Computed values

double perovskite PtCoLa2O6 (010), 5.8 Å thick film | HISS | maximum local spin moment: 2.998 Bohr magnetons
monoclinic Al4Sc2As5Se (space group No. 5) | HSE06 | near-Fermi-level density of states (DOS, window half-width ≈ 0.4 eV): 0.129 states/eV per atom | mixing enthalpy with respect to C2/m Sc6As5Se and C2/m Al6As5Se: 73.44 meV/atom
CaInO2Cl (space group C2/m), (100) surface, 5.4 Å film | LDA | electron affinity (EA): 5.71 eV
trigonal Sn4AuPd6Cu (10-10) (space group No. 164), 11.7 Å thick film | rev-vdW-DF2 | WF: 4.67 eV
monoclinic KRbI2O6 (space group No. 6), H_i^{0}, periodic cell with 30 atoms | SCAN+rVV10 | total magnetic moment per cell: 1 Bohr magnetons | maximum local spin moment: 0.368 Bohr magnetons
orthorhombic ordered Hg0.25Zn0.75Se (space group No. 31) | PBEsol (remark: doubtful) | εs: 12.5
cubic NbCrBa2O6 (space group No. 225) | WC (remark: not the ground state) | net spin moment: 0.30 μB/atom
orthorhombic Nb2CN (space group No. 44) | SevenNet-0 (machine-learned potential) | Debye characteristic temperature from elastic data: 616.9 K
Fr5Br4I (space group Immm), (100) surface, 10.5 Å film | HSE06 | E_surf: 0.15 J m⁻²
triclinic AlIn2NP2 (space group No. 1), C_N (next to 4 In), 1/4 substitution | WC (remark: doubtful: it includes the strain energy of another functional's geometry) | substitutional energy: 2.53 eV
monoclinic ZnHg3CdS5 (space group No. 8), Hg_i^{0}, 30 atoms per supercell, pure elements as reference | r2SCAN | formation energy E_f: 1.52 eV
rhombohedral FeBiScMnO6 (space group No. 146) | PBEsol | near-Fermi-level density of states (DOS, window half-width ≈ 0.4 eV): 0.389 states/eV per atom | spin polarization ratio near the Fermi energy: -95.82 % | maximum local spin moment: 3.491 Bohr magnetons
cubic Au (space group No. 225), Mo_Au, 1/27 substitution | PBEsol | near-Fermi-level density of states (DOS, window half-width ≈ 0.4 eV): 0.381 states/eV per atom | spin polarization ratio near the Fermi energy: -1.72 % | total magnetic moment per cell: 3.206 Bohr magnetons | maximum local spin moment: 2.002 Bohr magnetons
CdHg4STe4 (space group Imm2), (100) surface, 6.8 Å film | GAM | ionization potential (IP): 5.01 eV
cubic BiAuSr (110) (space group No. 216), 5.0 Å thick film | HSE06 | theoretical bandgap: 0.42 eV
tetragonal ordered CdS0.5Se0.5 (space group No. 122) | r2SCAN+D4 | theoretical bandgap: 1.29 eV
monoclinic GaIn2P2Sb (010) (space group No. 8), 4.2 Å thick film | HSE12s | theoretical Eg (direct): 2.217 eV
Ru4Ga (space group I4/m) | SOGGA | V/N: 13.4 Å³/atom
tetragonal Ga3Ti2 (110) (space group No. 83), 17.6 Å thick film | r2SCAN+SOC (remark: doubtful: it includes the strain energy of another functional's geometry) | E_surf: 2.11 J m⁻²
monoclinic CoIr2Ge4 (space group No. 12) | HSE06 | theoretical bandgap: 0.00 eV
Hg5SeTe4 (space group I-4) | Stillinger-Weber (force field) | elastic stiffness coefficient c44: 18.39 GPa | max. Γ phonon freq. (computed cell): 199.7 1/cm | Poisson's ratio (Hill): 0.346 | speed of sound (longitudinal, polycrystalline): 2.808 km/s | S-wave velocity of the polycrystalline material: 1.363 km/s | Debye characteristic temperature from elastic data: 142.9 K
ZnGa2Se4 (space group P-42m), Bi substituting for Se, 1 in 16 | DD-RSH-CAM | theoretical width of the largest electronic gap close to EF: 1.035 eV | theoretical energy separation between the highest filled and lowest empty states: 1.035 eV | total magnetic moment per cell: 1 Bohr magnetons | maximum local spin moment: 0.289 Bohr magnetons [measured: undoped ZnGa2Se4 (phase not stated): band gap = 2.2 eV (298 K, approximate value)]
stillwellite-type LaBSiO5 (space group No. 144), O_i^{0}, periodic cell with 24 atoms | r2SCAN+D3(BJ) | theoretical width of the largest electronic gap close to EF: 3.994 eV | theoretical energy separation between the highest filled and lowest empty states: 3.994 eV
tetragonal Cu2AgI4 (space group No. 82) | HSE06 | near-Fermi-level density of states (DOS, window half-width ≈ 0.4 eV): 0.620 states/eV per atom